DFT results

Within r2SCAN meta-GGA, WO₃ (tungsten(VI) oxide) (P6₃22) (remark: doubtful: two programs disagree under PBEsol) is found to have a lowest photon energy hν with α ≥ 10 μm⁻¹ of 2.297 eV, a reflectivity R(λ = 589 nm) of 31.65 %, a n at 589 nm of 3.565 and a k at 193 nm of 1.245. As measured, WO3 (P21/c) has a refractive index of 2.5 (single crystal, 298 K, mean of principal indices, modified Chaulnes method).